## Mg,O-codoped wurtzite GaN with 8.33% of the cation sites occupied by Mg and 8.33% of the anion sites by O, stress-free, one quasi-random Ga44Mg4N44O4 cell
HSE06 hybrid DFT results
remark: not checked against measurements
basal-plane static dielectric constant at fixed strain: 9.12
static dielectric constant along c at fixed strain: 10.32

## β-silicon nitride, complex of a C dopant on a Si site and a P dopant on a Si site, charge 0, spin 1/2, about C1 symmetry, nucleus: N with 1 P at 1.54 Å and 1 Si at 1.66 Å, 2.51 Å from the atom with the most spin
HSE06 hybrid DFT results
¹⁴N A-tensor eigenvalue of smallest magnitude: 13.7 MHz
intermediate-magnitude principal value of the ¹⁴N hyperfine tensor: 13.7 MHz
principal ¹⁴N hyperfine coupling constant of largest magnitude: 17.1 MHz
core contribution to A_iso(¹⁴N): -0.61 MHz

## gas-phase reaction MoCl5(SH) → MoCl5 + SH
ωB97M-V//PBE0-D3(BJ) results
remark: not checked against measurements; unsure, as CCSD(T) disagrees
DH_298 (bond dissociation enthalpy): 46.6 kJ/mol
reaction Gibbs free energy at 298 K and 1 bar: 1 kJ/mol
reaction Gibbs free energy at 500 K and 1 bar: -31 kJ/mol
reaction Gibbs free energy at 700 K and 1 bar: -62 kJ/mol

## CHCHCHCCH* dissociation to CHCCHCHC* + H* at the (10-11) surface of ruthenium
r2SCAN+rVV10//rev-vdW-DF2 results
remark: not checked against measurements
reaction energy relative to isolated adsorbed species, without coadsorbate interactions: -0.46 eV

## electron-impact ion-pair formation from gas-phase YCl2Br giving YClBr⁺ and Cl⁻
CCSD(T)//ωB97X-D3(BJ) results
remark: not checked against measurements
Eth (thermochemical, 0 K): 8.40 eV

## [Hg(C2H5NO2)(OH)]⁺(aq), distorted T-shaped, singlet, ligand bound by 1 amine N and 1 carboxyl O, protonated at carboxyl O; ligand, in any protonation state: glycinate
B3LYP-D4/C-PCM with no outer waters results
maximum harmonic vibrational wavenumber: 3763 cm^-1

## Hf(HI)NI2* formation from Hf(NH)I3* on Hf/N-terminated HfN(100)
optB88-vdW//rev-vdW-DF2 results
remark: the same calculation in rev-vdW-DF2 missed its lab check; the program warned about an electronic state
forward barrier Ea,fwd, referenced to the adsorbed reactant: 3.26 eV

## amorphous gallium zinc oxide with an atomic Ga:Zn ratio of 1:1, Ga atom (neighbours O at 1.85, 1.85 and 1.85 Å; nearest metal Zn at 3.01 Å; 2.0 Å from the defect) with the most spin in its sphere at an O vacancy (charge +1; the missing O was bonded to 3 Ga; nearest metals Ga at 1.8 Å, Ga at 2.0 Å, Ga at 2.1 Å, Zn at 3.3 Å and Zn at 3.6 Å)
HSE06 on r2SCAN geometries results
remark: a learned potential made the glass; this form is never the stable one in HSE06
spin-up minus spin-down s-electron count in the atomic PAW sphere: 0.111 electrons
p-orbital spin population in the atom's PAW sphere: 0.115 electrons
net spin of d character in the atom's projector augmented-wave sphere: 0.008 electrons

## MgO in Fm-3m, Hg on Mg's site, in its lowest form at each charge
r2SCAN meta-GGA results
remark: the supercell may bias an open shell's anisotropy; not checked against measurements
minimum dE_f/dε over defect orientations for biaxial tensile strain in the (001) plane, q = +1, EF at the VBM: -194 meV/%
maximum dE_f/dε over defect orientations for biaxial tensile strain in the (001) plane, q = +1, EF at the VBM: -100 meV/%
minimum ∂E_form/∂ε over orientations, uniaxial tension along [110] with lateral relaxation, charge state +1, Fermi level at Ev: -92 meV/%
max. dE_f/dε over orientations (uniaxial stress ∥ [110], tensile ε > 0, q = +1, EF = E_VBM): -47 meV/%

## amorphous TiO2 with 4.1 OH per nm², reaction [C6H6N]* + MoCl5 → Cl* + [C6H6N]MoCl4 at a full inhibitor layer of aniline (bound by aniline + OH* → C6H6N* + H2O; 2.7 per nm²), less one molecule per cell,, 1.46 nm² cell, gas at 10 Pa
transition-state theory on HSE06-D3(BJ)//r2SCAN+rVV10 results
remark: not checked against measurements; from a constrained structure, not a true saddle; one patch of a glass that a learned potential made; the products lie above the transition state; with estimated vibrations
Arrhenius Ea of the reaction from the adsorbed state at 400 °C: 0.19 eV
base-10 logarithm of the unimolecular rate constant from the adsorbed state in s⁻¹ at 400 °C: 11.8
base-10 logarithm of the reactive sticking coefficient, 400 °C: 0.0

## 2×1-reconstructed Si(001), otherwise H-terminated, reaction PH2* + H* → PH* + H2(g) (elimination from an adsorbed fragment; the group's H leaves with the other site's H, and its P atom bonds to that site) at neighbouring atoms of two dimers in one row (Ge-PH2 and Ge-H), 2.36 nm² cell
transition-state theory on r2SCAN+rVV10 results
remark: not checked against measurements; a spin crossing wasn't calculated
log10 of the rate constant in s⁻¹ at 400 °C: -0.6
log10 of the rate constant in s⁻¹ at 600 °C: 3.0
log10 of the rate constant in s⁻¹ at 800 °C: 5.3
log10 of the rate constant in s⁻¹ at 1000 °C: 6.9

## gaseous WOI2, name: diiodooxotungsten
binary-encounter-Bethe (BEB) theory on Hartree-Fock orbitals with an ωB97M-V threshold results
remark: not checked against measurements; its ionization threshold is unsure; Hartree-Fock's electronic state may differ from DFT's
σ_ion (total, electron impact, 10 eV): 0.171 Å²
σ_ion (total, electron impact, 12 eV): 1.00 Å²
σ_ion (total, electron impact, 15 eV): 3.55 Å²
σ_ion (total, electron impact, 20 eV): 7.40 Å²
σ_ion (total, electron impact, 30 eV): 11.9 Å²
σ_ion (total, electron impact, 50 eV): 14.8 Å²

## oxidation of the Si-Sn bond in the SiGeSn cluster model SiF3-SnH3 by aqueous peracetic acid, 3 further explicit waters, etchant at 1 mol/L, multistep oxidation
r2SCAN-D4/SMD//B3LYP-D4 results
remark: this method missed its lab check
Gibbs free energy barrier at 25 °C (largest rise from the reactants or any preceding minimum): 26.9 kJ/mol
base-10 logarithm of the per-bond Eyring rate in s⁻¹ at 25 °C and an etchant concentration of 1 mol L⁻¹: 8.1

## unimolecular decomposition of TiCl2Br2(g) to TiCl2Br(g) and Br(g)
PBE0-D3(BJ)//ωB97X-D3(BJ) results
remark: not checked against measurements
dissociation energy at 0 K: 3.15 eV

## the product complex of the gas-phase ligand exchange MoOF4 + Al(CH3)3 → MoO(CH3)F3 + Al(CH3)2F, singlet
ωB97X-V results
Al–F distance (bond formed in the reaction): 1.80 angstrom
Mayer bond index of the Al-F bond that the reaction creates: 0.60

## B-tantalum pentoxide, Pb dopant on a Ta site
HSE06 hybrid DFT results
remark: spin-orbit coupling matters here, and is left out; the host's gap is unsure; not checked against measurements
acceptor level (0/-1) above Ev: 0.95 eV
acceptor level (0/-1) below Ec: 3.81 eV
transition level (-1/-3) above Ev: 3.37 eV
transition level (-1/-3) below Ec: 1.39 eV